Calculated properties

Within DFT-LDA, B2 MgSc (space group Pm-3m) is found to have a density of states within about 0.2 eV of the Fermi level of 1.306 states/eV per atom and a mean Fermi velocity of 2.907 10⁵ m/s.
Within PET-OMat-S (machine-learned potential), VNbC (space group P3m1) is found to have a shear modulus (Hill average) of 75.39 GPa, a Young's modulus (Hill average) of 201.7 GPa, an elastic constant C11 of 375.8 GPa, an elastic constant C12 of 122.6 GPa, an elastic constant C13 of 127.2 GPa and an elastic constant C33 of 358.8 GPa.
Within DFT-LDA, the H(i)⁰ defect in A15 PbNb3 (Pb-rich case, periodic cell with 32 atoms) (remark: doubtful: it includes the strain energy of another functional's geometry) is found to have a formation energy of -0.73 eV.
The Cl(S) defect (site 4 of 4) in SnTi2ZrS8 (space group C2/m) (with 6.25% chlorine) was studied in GFN1-xTB (tight binding) (remark: doubtful: it relaxed to a cell whose proportions differ from the given one's by over 8%), where its density of states within about 0.4 eV of the Fermi level equals 0.471 states/eV per atom.
MoWS3Se (space group Pm) was studied in PBE+D3(BJ), where its mean spacing of the layers equals 6.121 Å.
Within PBEsol+D3(BJ), the Al(Sb)⁰ defect in AlInSb2 (space group P-4m2) (32 atoms per supercell, pure elements as reference) (remark: doubtful: it includes the strain energy of another functional's geometry) is found to have a formation energy of 2.31 eV.
An ultrathin sheet of boron nitride was studied in r2SCAN meta-GGA, where its electron affinity equals 0.81 eV.
Ga3Te2Se (space group Cm) was studied in r2SCAN+D3(BJ) (remark: doubtful: it includes the strain energy of another functional's geometry), where its formation energy equals -0.48 eV per atom.